First-principles data

We ran WC on Heusler LiAg2Sn (space group Fm-3m) and found that its N(E) within ~0.4 eV of EF is 0.227 states/eV per atom. We ran PBEsol on SnZrSe₄ (space group P2/m) and found that its calculated band gap Eg is 0.00 eV. We ran PET-OMAD-S (machine-learned potential) on Zn₂Cd₄Se₃S₃ (space group Pc) (superlattice with 2/2 periodicity) and found that its volume per atom is 24.4 A^3/atom. When a 2D form of ZnSnSe₂ is calculated with PBE+D3 (remark: doubtful), the ionization potential (IP) is 6.17 eV. When InGaAsBi (space group Pmm2) is calculated with rVV10, the calculated band gap Eg is 0.00 eV. We ran PBE+D3(BJ) on a 2D form of WSSe (two monolayers stacked with a 180° twist, selenium above sulfur) (remark: doubtful) and found that its ionization potential (IP) is 5.77 eV. We ran r2SCAN+rVV10 on a 2D form of boron nitride and found that its calculated band gap Eg is 5.18 eV. We ran PBEsol on Pb₂Cs₂Br₃Cl₃ (space group R3̄m) (superlattice with 1/1 periodicity) and found that its density ρ is 4.511 g/cm3, its mean NN distance is 3.095 Å, its lattice parameter a is 8.116 Å, its c is 19.87 Å, its avg. distance from Cl to its 2 NNs is 2.806 Å and its avg. distance from Br to its 2 NNs is 2.935 Å.